First-principles data

Within LAK, Ca2ScIO6 in R3 is found to have a hole effective mass m_h* harmonically averaged over directions of 0.974 mₑ.
Within DFT (PBEsol), MgHgZn3Te5 in R3m is found to have a hole effective mass m_h* harmonically averaged over directions of 0.165 mₑ, a Voigt–Reuss–Hill shear modulus of 18.02 GPa, an isotropic Young's modulus in the Voigt–Reuss–Hill (VRH) scheme of 47.64 GPa, a stiffness matrix element C11 of 72.02 GPa and a stiffness matrix element C12 of 31.33 GPa.
Within rVV10, InBr2I in C2/m (remark: doubtful) is found to have a hole effective mass m_h* harmonically averaged over directions of 1.196 mₑ.
Within DFT (PBEsol), LaInSe2 in P21/m is found to have a hole effective mass m_h* harmonically averaged over directions of 1.153 mₑ, a Voigt–Reuss–Hill shear modulus of 33.06 GPa, an isotropic Young's modulus in the Voigt–Reuss–Hill (VRH) scheme of 83.61 GPa, a ν (Hill average) of 0.264 and a polycrystalline longitudinal elastic wave velocity v_l of 3.949 km/s.